[r2SCAN] MoC [P-6m2], Cr migration by the interstitial mechanism: Bader charge on Cr at the saddle point = 0.49 e, m_Cr at the TS = 0 μB, relaxation volume at the saddle point = 14.2 Å3, shortest Cr–C separation in the transition-state geometry = 2.00 Å, shortest Cr–Mo separation in the transition-state geometry = 2.15 Å
[r2SCAN] cubic ZrN [Fm-3m], Cr in an interstitial position: partial charge on chromium from Bader analysis = 0.56 e, atomic magnetic moment of chromium = 0 μB, Ω_rel = 17.2 Å3, shortest chromium-nitrogen distance = 1.94 Å, shortest chromium-zirconium distance = 2.05 Å